non-crystalline SiOCN with 11 atom % H (represented by Si40O40N18C10H14), reaction Si-O + H2S → Si-SH + H-O of one molecule with one Si-O bond, at one 1.68 Å bond picked for a low product, with the attacked Si bonded to 2 O, 1 N and 1 C, and the leaving O to 2 Si at an angle of 153° to the bond, at the transition state by r2SCAN+rVV10 (remark: the glass is a bond-switching model) → imaginary wavenumber with the rest of the glass held still 108 cm-1, distance from the attacked Si to the leaving O 2.09 Å, distance from the attacked Si to the molecule's S 2.59 Å, distance from the molecule's S to the transferred H 1.78 Å, distance from the leaving O to the transferred H 1.08 Å
cubic yttrium oxide (#206), Ge atom occupying an Y lattice site next to an O interstitial, charge +2, spin 1/2, on the Y site with 6 O at a mean 2.28 Å, about C1 symmetry, nucleus: O with 1 O at 1.44 Å, 1 Ge at 1.92 Å and 2 Y at 2.54 to 2.68 Å, part of the defect, 2.58 Å from the atom with the most spin by HSE06 → net p spin on the atom (in its PAW sphere) 0.062 electrons
the gas-phase ion-pair formation e⁻ + Cr(CO)5(OH2) → Cr(CO)4(OH2)⁻ + CO⁺ + e⁻ by ωB97M-V//ωB97X-D3(BJ) (remark: not checked against measurements) → thermochemical threshold energy at 0 K 14.51 eV
bixbyite indium oxide (#206), C atom occupying an O lattice site next to a Ti atom occupying an In lattice site, charge +2, C1 symmetry, local vibrational mode: the highest of 2, mainly a stretch of O-C by RPBE at r2SCAN's lattice (remark: its lab check passed, but had no case like this) → harmonic wavenumber 1024 cm-1